Within DFT-r2SCAN, As(i) migration in α-BeO (path: the lowest for long-range travel, charge -1) (remark: a rival form or path lies close; not checked against measurements) is found to have an Em(ΔV/V0 = -1.5%, hydrostatic strain) of 1.068 eV, an Em(ΔV/V0 = +1.5%, hydrostatic strain) of 1.023 eV, a migration energy at -2% biaxial strain in the (001) plane of 1.015 eV, a migration energy at -1% strain under uniaxial stress along [100], most favorable orientation of 1.071 eV and a migration energy at +1% strain under uniaxial stress along [100], most favorable orientation of 1.084 eV.
Within CCSD(T)//ωB97X-D3(BJ), the negative-ion formation pathway W(NO) + e⁻ → NO⁻ + W in the gas phase (remark: not checked against measurements; some of this molecule's thresholds have a large triples correction; a ground state's spin is unsure) is found to have a thermochemical reaction threshold ΔE(0 K) of 2.90 eV.